First-principles data

We ran r2SCAN+rVV10 on In10MgSe8S8 in R-3m and found that its binding energy of a hydrogen-like donor is 6.4 meV, its orbital radius of a hydrogen-like donor is 72.2 Å and its static permittivity that screens a point charge is 15.5. We ran DFT-r2SCAN on GaInP2 in I-42d and found that its binding energy of a hydrogen-like donor is 9.7 meV, its orbital radius of a hydrogen-like donor is 60.8 Å and its static permittivity that screens a point charge is 12.3. We ran DFT-r2SCAN on Sc2In4O9 in P-3c1 and found that its binding energy of a hydrogen-like donor is 27.0 meV, its orbital radius of a hydrogen-like donor is 18.7 Å and its static permittivity that screens a point charge is 14.1. We ran r2SCAN+rVV10 on AlInSe2 in Pnma and found that its binding energy of a hydrogen-like donor is 45.1 meV, its orbital radius of a hydrogen-like donor is 8.9 Å and its static permittivity that screens a point charge is 17.6. When CdZn3Ga4Sb4Te4 in Pm is calculated with r2SCAN+rVV10, the binding energy of a hydrogen-like donor is 5.0 meV, the orbital radius of a hydrogen-like donor is 108.9 Å and the static permittivity that screens a point charge is 13.1. We ran DFT-r2SCAN on ZnO in Cmmm and found that its binding energy of a hydrogen-like donor is 8.2 meV, its orbital radius of a hydrogen-like donor is 43.6 Å and its static permittivity that screens a point charge is 20.7. We ran DFT-r2SCAN on ScInP2O8 in I-4m2 and found that its binding energy of a hydrogen-like donor is 104.63 meV, its orbital radius of a hydrogen-like donor is 6.9 Å and its static permittivity that screens a point charge is 10.1. We ran DFT-r2SCAN on ScLiS2 in R-3m and found that its binding energy of a hydrogen-like donor is 35.3 meV, its orbital radius of a hydrogen-like donor is 10.4 Å and its static permittivity that screens a point charge is 19.0. We ran r2SCAN+rVV10 on pyrite-type MgTe2 and found that its binding energy of a hydrogen-like donor is 46.7 meV, its orbital radius of a hydrogen-like donor is 12.4 Å and its static permittivity that screens a point charge is 12.5. When Ca2P2O7·H2O in P21/c is calculated with DFT-r2SCAN, the binding energy of a hydrogen-like donor is 238.07 meV, the orbital radius of a hydrogen-like donor is 4.9 Å and the static permittivity that screens a point charge is 6.6. When ZnBeGe2N4 in I-4 is calculated with DFT-r2SCAN, the binding energy of a hydrogen-like donor is 40.3 meV, the orbital radius of a hydrogen-like donor is 18.1 Å and the static permittivity that screens a point charge is 9.8. We ran DFT-r2SCAN on Ga3ZnON3 in P1 and found that its binding energy of a hydrogen-like donor is 27.5 meV, its orbital radius of a hydrogen-like donor is 26.0 Å and its static permittivity that screens a point charge is 10.1. When Hg3MgS4 in P-43m is calculated with r2SCAN+rVV10, the binding energy of a hydrogen-like donor is 5.5 meV, the orbital radius of a hydrogen-like donor is 78.6 Å and the static permittivity that screens a point charge is 16.7. We ran r2SCAN+rVV10 on CdSrLi2As2 in P-3m1 and found that its binding energy of a hydrogen-like donor is 10.8 meV, its orbital radius of a hydrogen-like donor is 23.3 Å and its static permittivity that screens a point charge is 27.7. We ran DFT-r2SCAN on pyrite-type SiO2 in Pa-3 and found that its binding energy of a hydrogen-like donor is 31.19 meV, its orbital radius of a hydrogen-like donor is 16.0 Å and its static permittivity that screens a point charge is 14.4. We ran DFT-r2SCAN on SrGeN2 in P2_1/c and found that its binding energy of a hydrogen-like donor is 20.46 meV, its orbital radius of a hydrogen-like donor is 21.4 Å and its static permittivity that screens a point charge is 16.5. We ran DFT-r2SCAN on calcium-ferrite-type CaGa2O4 in Pnma and found that its binding energy of a hydrogen-like donor is 26.0 meV, its orbital radius of a hydrogen-like donor is 18.8 Å and its static permittivity that screens a point charge is 14.6. When Bi2LiNaSe4 in R3m is calculated with r2SCAN+rVV10, the binding energy of a hydrogen-like donor is 5.6 meV, the orbital radius of a hydrogen-like donor is 37.8 Å and the static permittivity that screens a point charge is 35.8. When AlAs is calculated with DFT-r2SCAN, the binding energy of a hydrogen-like donor is 47.6 meV, the orbital radius of a hydrogen-like donor is 14.6 Å and the static permittivity that screens a point charge is 10.2. We ran r2SCAN+rVV10 on InOCl in Pmmn and found that its binding energy of a hydrogen-like donor is 124.71 meV, its orbital radius of a hydrogen-like donor is 8.6 Å and its static permittivity that screens a point charge is 6.9. We ran DFT-r2SCAN on GaIn2N3 in Cm and found that its binding energy of a hydrogen-like donor is 6.2 meV, its orbital radius of a hydrogen-like donor is 91.3 Å and its static permittivity that screens a point charge is 12.7. When Ca3GeSe2S2 in Cm is calculated with r2SCAN+rVV10, the binding energy of a hydrogen-like donor is 12.4 meV, the orbital radius of a hydrogen-like donor is 35.4 Å and the static permittivity that screens a point charge is 16.2. We ran DFT-r2SCAN on orthorhombic Cu2BaSe2 and found that its binding energy of a hydrogen-like donor is 12.5 meV, its orbital radius of a hydrogen-like donor is 33.9 Å and its static permittivity that screens a point charge is 16.7. When Cu2Lu3LiS6 in P31m is calculated with DFT-r2SCAN, the binding energy of a hydrogen-like donor is 117.9 meV, the orbital radius of a hydrogen-like donor is 4.7 Å and the static permittivity that screens a point charge is 12.9.